Computed values

1. BaPd4Si2 (P42/mnm): r2SCAN permittivity at 633 nm (ε1) -5.4, permittivity at 633 nm (ε2) 14
2. Ti2Ir2Au (P4/mbm): r2SCAN permittivity at 633 nm (ε1) 9.7, permittivity at 633 nm (ε2) 29
3. YHg3 (P63/mmc): r2SCAN permittivity at 633 nm (ε1) -13, permittivity at 633 nm (ε2) 14
4. SrIrPdIn2 (P4/nmm): r2SCAN permittivity at 633 nm (ε1) -8.2, permittivity at 633 nm (ε2) 15